formula  symmetry  functional  remark  magnetic moment per atom [Bohr magnetons per atom]
orthorhombic As1 Hf2 Si3  Cmcm  DFT-r2SCAN  -  0.00
monoclinic Ge11 O24 Pt1  C2  r2SCANh  -  0.00
monoclinic As16 Co7 Cu1 O48  C2/m  r2SCAN+U  the magnetic order is undecided  0.03
monoclinic Cu2 I5 V1  Cm  DFT-r2SCAN  the magnetic order is undecided  0.34
double perovskite NaBa2IO6  -  r2SCAN+rVV10  -  0.00
rhombohedral Br1 F3 Sn1 Zn1  R3m  optB86b-vdW  -  0.00
monoclinic Ag4 Au1 In4 Li5 O20 Sc6  C2/m  DFT-r2SCAN  -  0.00
tetragonal Ba4 Si1 Te2  I-42d  DFT-r2SCAN  -  0.00